Task: estimate the HSE06 on r2SCAN geometries result for an O atom (bonded to 1 In and 2 Zn; 2.58 Å from the defect) at an O vacancy (charge 0; the missing O was bonded to 1 In, 1 Ga and 2 Zn; nearest metals Ga at 1.7 Å, Zn at 1.7 Å, In at 2.6 Å, Zn at 2.8 Å and Ga at 3.7 Å) in a-InGaZnO₄ (cooling rate 3 K/ps) (remark: such values missed their lab check; a learned potential made the glass).
Answer: quadrupole coupling C_Q of ¹⁷O 5.21 MHz